Task: estimate the HSE06 + Boltzmann transport with a constant mean free path result for AlB2-type vanadium diboride (#191) (r²SCAN geometry) (remark: the same calculation in r2SCAN missed its lab check).
Answer: ordinary R_H (B ∥ a, B → 0, 295 K) 0.096 ×10⁻¹⁰ m³/C, low-field ordinary Hall coeff. (295 K, B ∥ c, n-type negative) -0.008 ×10⁻¹⁰ m³/C and orientationally averaged weak-field ordinary Hall coefficient at 295 K 0.061 ×10⁻¹⁰ m³/C

Q: What does r²SCAN + Boltzmann transport with a constant relaxation time give for Ca2In (Pnma) (r2SCAN structure, axes b < a < c) (remark: this method missed its lab check on Hall coefficients for a constant mean free path)?
A: The ordinary R_H (B ∥ a, B → 0, 295 K) is -12.6 ×10⁻¹⁰ m³/C, the ordinary R_H at 295 K (H ∥ b, low-field limit, negative if electron-like) is -7.52 ×10⁻¹⁰ m³/C, the low-field ordinary Hall coeff. (295 K, B ∥ c, n-type negative) is -11.6 ×10⁻¹⁰ m³/C and the orientationally averaged weak-field ordinary Hall coefficient at 295 K is -10.6 ×10⁻¹⁰ m³/C.

Q: What does PBEsol + Boltzmann transport with a constant relaxation time give for ZrCu (P21/m) (r2SCAN structure, axes a < b < c) (remark: the same calculation in r2SCAN missed its lab check on Hall coefficients for a constant mean free path; the lattice has imaginary phonons at 295 K in one or more functionals; the mean Hall coefficient's sign depends on the scattering that is assumed)?
A: The orientationally averaged weak-field ordinary Hall coefficient at 295 K is -0.849 ×10⁻¹⁰ m³/C.

Q: What does r²SCAN + Boltzmann transport with a constant mean free path give for ZrBi2 intermetallic (#58) (structure optimized with r2SCAN, axes chosen so that b > a > c) (remark: this method missed its lab check; without dispersion, so weakly bound layers or chains may lie too far apart; the mean Hall coefficient's sign depends on the scattering that is assumed; the bands' parts of the mean Hall coefficient nearly cancel, so unequal scattering could change even its sign; so anisotropic that a polycrystal's value can lie far from the mean)?
A: The ordinary R_H (B ∥ a, B → 0, 295 K) is 40.5 ×10⁻¹⁰ m³/C, the ordinary R_H at 295 K (H ∥ b, low-field limit, negative if electron-like) is 7.49 ×10⁻¹⁰ m³/C, the low-field ordinary Hall coeff. (295 K, B ∥ c, n-type negative) is -10.2 ×10⁻¹⁰ m³/C and the orientationally averaged weak-field ordinary Hall coefficient at 295 K is 12.6 ×10⁻¹⁰ m³/C.

Task: estimate the HSE06 + Boltzmann transport with a constant relaxation time result for AlB2 (aluminium diboride) (#191) (r²SCAN geometry) (remark: the same calculation in r2SCAN missed its lab check on Hall coefficients for a constant mean free path).
Answer: ordinary R_H (B ∥ a, B → 0, 295 K) -1.37 ×10⁻¹⁰ m³/C, low-field ordinary Hall coeff. (295 K, B ∥ c, n-type negative) 0.511 ×10⁻¹⁰ m³/C and orientationally averaged weak-field ordinary Hall coefficient at 295 K -0.741 ×10⁻¹⁰ m³/C

Q: What does r²SCAN + Boltzmann transport with a constant mean free path give for SrAg5 intermetallic (#191) (r²SCAN geometry) (remark: this method missed its lab check)?
A: The ordinary R_H (B ∥ a, B → 0, 295 K) is -1.26 ×10⁻¹⁰ m³/C, the low-field ordinary Hall coeff. (295 K, B ∥ c, n-type negative) is -2.87 ×10⁻¹⁰ m³/C and the orientationally averaged weak-field ordinary Hall coefficient at 295 K is -1.80 ×10⁻¹⁰ m³/C.

Task: estimate the r²SCAN+SOC + Boltzmann transport with a constant relaxation time result for Pd2Ga intermetallic (#62) (r2SCAN cell and atomic positions, with c > a > b) (remark: the same calculation in r2SCAN missed its lab check on Hall coefficients for a constant mean free path).
Answer: ordinary R_H (B ∥ a, B → 0, 295 K) 1.89 ×10⁻¹⁰ m³/C, ordinary R_H at 295 K (H ∥ b, low-field limit, negative if electron-like) 0.471 ×10⁻¹⁰ m³/C, low-field ordinary Hall coeff. (295 K, B ∥ c, n-type negative) 3.03 ×10⁻¹⁰ m³/C and orientationally averaged weak-field ordinary Hall coefficient at 295 K 1.80 ×10⁻¹⁰ m³/C

Q: What does HSE06 + Boltzmann transport with a constant mean free path give for Ti3AlC2 (P63/mmc) (r2SCAN structure) (remark: the same calculation in r2SCAN missed its lab check; so anisotropic that a polycrystal's value can lie far from the mean)?
A: The ordinary R_H (B ∥ a, B → 0, 295 K) is 3.64 ×10⁻¹⁰ m³/C, the low-field ordinary Hall coeff. (295 K, B ∥ c, n-type negative) is 3.15 ×10⁻¹⁰ m³/C and the orientationally averaged weak-field ordinary Hall coefficient at 295 K is 3.48 ×10⁻¹⁰ m³/C.

Q: What does HSE06 + Boltzmann transport with a constant mean free path give for Cu2HfIn intermetallic (#225) (r²SCAN geometry) (remark: the same calculation in r2SCAN missed its lab check)?
A: The weak-field ordinary Hall coefficient at 295 K is -2.33 ×10⁻¹⁰ m³/C.

Q: What does HSE06 + Boltzmann transport with a constant mean free path give for LaRhZn intermetallic (#62) (r2SCAN cell and atomic positions, with c > a > b) (remark: the same calculation in r2SCAN missed its lab check; a component's sign depends on the scattering that is assumed; so anisotropic that a polycrystal's value can lie far from the mean)?
A: The ordinary R_H (B ∥ a, B → 0, 295 K) is -8.45 ×10⁻¹⁰ m³/C, the ordinary R_H at 295 K (H ∥ b, low-field limit, negative if electron-like) is -3.55 ×10⁻¹⁰ m³/C, the low-field ordinary Hall coeff. (295 K, B ∥ c, n-type negative) is -1.11 ×10⁻¹⁰ m³/C and the orientationally averaged weak-field ordinary Hall coefficient at 295 K is -4.37 ×10⁻¹⁰ m³/C.

Task: estimate the PBEsol + Boltzmann transport with a constant relaxation time result for rock salt lanthanum monosulphide (r²SCAN geometry) (remark: the same calculation in r2SCAN missed its lab check on Hall coefficients for a constant mean free path; without dispersion, so weakly bound layers or chains may lie too far apart).
Answer: weak-field ordinary Hall coefficient at 295 K -2.83 ×10⁻¹⁰ m³/C

Task: estimate the r²SCAN + Boltzmann transport with a constant mean free path result for Zr3Cu4Ge2 (P-62m) (r2SCAN structure) (remark: this method missed its lab check).
Answer: ordinary R_H (B ∥ a, B → 0, 295 K) -11.4 ×10⁻¹⁰ m³/C, low-field ordinary Hall coeff. (295 K, B ∥ c, n-type negative) -7.45 ×10⁻¹⁰ m³/C and orientationally averaged weak-field ordinary Hall coefficient at 295 K -10.1 ×10⁻¹⁰ m³/C